Calculated properties

PBEsol run on VRh3 [Pm-3m], Fe substituting for V, 1 in 8 finished: lattice constant a = 3.755 angstrom, ⟨dNN⟩ (dopant site, 12-fold coordination) = 2.667 angstrom, change in cell volume per atom = -0.051 %
PBEsol run on monoclinic InCuSTe (010) [Cc, No. 9], 8.2 Å thick finished: E_vac − E_CBM = 4.14 eV
HSEsol run on orthorhombic Ga2IrV3Zr2 [Imm2, No. 44] finished: computed band gap Eg = 0.00 eV
PBEsol run on MoPt2SiGe2 [Pmc21], (110) surface, 9.9 Å film finished: work function Φ = 4.75 eV
r²SCAN+rVV10 run on CdSiP2 [I-42d], Pd substituting for Cd, 1 in 10 finished: computed gap between the highest occupied and lowest unoccupied levels = 0.493 eV
LDA run on tetragonal YNbO4 [I41/a], (001) surface, 10.9 Å film finished: E_vac − E_VBM = 7.57 eV
LDA run on monoclinic MgHgCdO3 [Cc, No. 9] (remark: doubtful: it includes the strain energy of another functional's geometry) finished: formation energy = -1.50 eV/atom
r²SCAN run on perovskite GaLuO3 (100), 5.5 Å thick finished: E_vac − E_VBM = 6.06 eV
r²SCAN run on rhombohedral Sr8BaAs6 [R-3, No. 148] (remark: doubtful: it includes the strain energy of another functional's geometry) finished: formation energy = -1.32 eV/atom
MS-B86bl run on trigonal AlPt2Y3Mg3 [P31m, No. 157], La dopant on an Y site (LaY), on 1 of 9 sublattice sites finished: density of states within about 0.4 eV of the Fermi energy = 0.661 states/eV per atom
LDA run on ThSi2-type YSi2, Pb dopant on an Y site (PbY), on 1 of 10 sublattice sites finished: density of states within about 0.4 eV of the Fermi energy = 0.432 states/eV per atom
HSE06 run on CaPb2Te3 [P-3m1], neutral He interstitial, 24-atom cell finished: computed widest gap in the density of states around EF = 1.671 eV, computed gap between the highest occupied and lowest unoccupied levels = 1.671 eV